Computed values

We ran r2SCAN+rVV10 on Mg$_2$Sb$_2$Sr (P-3m1, no. 164) and found that its magnetic moment per atom is 0.00 μ_B/atom.

When tetragonal zircon BiVO4 (I41/amd) is calculated with HSE06 hybrid DFT, the magnetic moment per atom is 0.00 μ_B/atom.

When GeNiO$_3$ (R3c, no. 161) is calculated with r2SCAN+U, the magnetic moment per atom is 0.00 μ_B/atom.

We ran r2SCAN+rVV10 on BiScS2 (C2/c) and found that its magnetic moment per atom is 0.00 μ_B/atom.

We ran r2SCAN+rVV10 on BiO$_6$VZn$_2$ (Pnma, no. 62) and found that its magnetic moment per atom is 0.00 μ_B/atom.

When RhSn$_2$ (I4/mcm, no. 140) is calculated with r2SCAN meta-GGA, the magnetic moment per atom is 0.00 μ_B/atom.

When 1T-zirconium ditelluride is calculated with optB86b-vdW, the magnetic moment per atom is 0.00 μ_B/atom.

We ran optB86b-vdW on I$_2$Pb$_3$S$_2$ (C2/m, no. 12) and found that its magnetic moment per atom is 0.00 μ_B/atom.

We ran r2SCAN meta-GGA on OsSb$_2$Sc$_6$ (P-62m, no. 189) and found that its magnetic moment per atom is 0.00 μ_B/atom.

When AlB2-type tantalum diboride is calculated with revTPSS, the magnetic moment per atom is 0.00 μ_B/atom.

We ran r2SCAN meta-GGA on petzite Ag3AuTe2 and found that its magnetic moment per atom is 0.00 μ_B/atom.

We ran HSE06 hybrid DFT on CaZnSi2As4 (I-4) and found that its magnetic moment per atom is 0.00 μ_B/atom.

When tetradymite (Bi2Te2S) (R-3m) is calculated with r2SCAN+rVV10, the magnetic moment per atom is 0.00 μ_B/atom.

We ran r2SCAN+rVV10 on La$_3$OZn (Pm-3m, no. 221) and found that its magnetic moment per atom is 0.00 μ_B/atom.

We ran r2SCANh on AlCdSbTe (Pca2$_1$, no. 29) and found that its magnetic moment per atom is 0.00 μ_B/atom.

When Hf$_2$NbTe$_2$ (I4/mmm, no. 139) is calculated with r2SCAN+rVV10, the magnetic moment per atom is 0.00 μ_B/atom.

We ran r2SCAN meta-GGA on Ca$_2$LiNb$_3$O$_{10}$ (P2$_1$/c, no. 14) and found that its magnetic moment per atom is 0.00 μ_B/atom.

When Ru3Ge7 (Im-3m) is calculated with r2SCAN meta-GGA, the magnetic moment per atom is 0.00 μ_B/atom.

When CoGa$_8$Tb$_2$ (P4/mmm, no. 123) is calculated with r2SCAN meta-GGA (remark: 4f moments left out), the magnetic moment per atom is 0.00 μ_B/atom.

When Co$_5$O$_8$ (F-43m, no. 216) is calculated with r2SCAN meta-GGA, the magnetic moment per atom is 0.38 μ_B/atom.

When MnWO4 (P2/c) is calculated with r2SCAN+U+rVV10, the magnetic moment per atom is 0.00 μ_B/atom.

When Mo$_2$O$_3$ (molybdenum(III) oxide) (R-3c, no. 167) is calculated with r2SCAN meta-GGA, the magnetic moment per atom is 0.00 μ_B/atom.

When ordered CuIn$_{0.5}$Ga$_{0.5}$Te$_2$ (I-4, no. 82) is calculated with r2SCAN meta-GGA, the magnetic moment per atom is 0.00 μ_B/atom.

When AlCuGeS$_4$ (I-4, no. 82) is calculated with r2SCAN meta-GGA, the magnetic moment per atom is 0.00 μ_B/atom.